Co8Al7W in Fd-3m, far pair by CHGNet 0.3.0 (machine-learned potential) => pair association energy (negative favors association) -0.009 eV
ordered Sn0.75Si0.25STe in P1, #1 by rev-vdW-DF2 => energy at which optical absorption first reaches 10 per micrometre 1.267 eV, power reflection coefficient at 589 nm 35.68 %, index of refraction n for 589 nm light 3.344, extinction coefficient k at 589 nm 1.387, index of refraction n for 193 nm light 1.674, extinction coefficient k at 193 nm 1.826
MgPb2Sn2S5 in R3m, #160, Se_S (site 3 of 5), 1 in 15 by DFT-PBEsol => mean density of states in a window of roughly ±0.4 eV centred on E_F 0.049 states/eV per atom
CaLaPdAu, (110) film, about 10 Å thick, with Cu for the outermost Au by DFT-PBEsol => workfunction 2.69 eV
Y3Cu2In3 in P31m, #157, neutral In_Cu, 24-atom cell by DFT-PBEsol => mean density of states in a window of roughly ±0.4 eV centred on E_F 0.615 states/eV per atom
TiSn4S5Se5, P_S (site 1 of 5) in a sheet, 1 in 10 by DFT-r2SCAN => cell length a 3.668 Å, cell parameter along the b axis 16.35 Å, thickness d from the bottommost to the topmost atom 3.283 Å, doped-site bond distance d_avg, averaged over the 3 nearest neighbours 2.566 Å, relative variation of the area per atom -0.550 %
WRh5 in Amm2, #38 by r²SCAN+SOC => mean density of states in a window of roughly ±0.4 eV centred on E_F 1.012 states/eV per atom
NiZnGa in P42/mmc, #131, neutral Zn_Ni, 24-atom cell, from the pure elements by DFT-r2SCAN => formation enthalpy 1.38 eV
Ti2GaC in R3m, Al substituting for Ga, 25% Al by mTASK => mean density of states in a window of roughly ±0.4 eV centred on E_F 0.326 states/eV per atom
CaNiAsN in P4/nmm by DFT-r2SCAN => mean density of states in a window of roughly ±0.2 eV centred on E_F 0.419 states/eV per atom
GaAl5N6 in Amm2, #38, neutral Vac_N (site 2 of 6), 48-atom cell by SCAN+rVV10 => total spin magnetic moment of the cell 0.999 Bohr magnetons, maximum local spin moment 0.073 Bohr magnetons
TaPd in P4/nmm, #129, Na_Ta, 1 in 16 by DFT-r2SCAN => mean density of states in a window of roughly ±0.4 eV centred on E_F 0.447 states/eV per atom
IrGa2 in P-62m, (10-10) surface, 6.1 Å film by DFT-PBEsol (remark: doubtful) => mean density of states in a window of roughly ±0.2 eV centred on E_F 0.591 states/eV per atom
Ca10H10BrCl19 in P1 by DFT-PBEsol => cell length a 10.77 Å, cell parameter along the b axis 10.91 Å, unit cell dimension c 10.94 Å
Mg2HfO4 in C2/m, (100) surface, 10.6 Å film by DFT-PBEsol => E_vac − E_CBM 2.36 eV
MgSc2Pd4Sn in R-3m, #166, neutral Vac_Pd (next to 3 Mg, 6 Pd, 4 Sc and 1 Sn), 32-atom cell, from the pure elements by PET-OMat-S (machine-learned potential) => formation enthalpy 1.59 eV